Simulation summary

GaSb was studied in strained cells' levels (r²SCAN, without spin-orbit coupling), where its hole deformation potential equals 2.3 eV.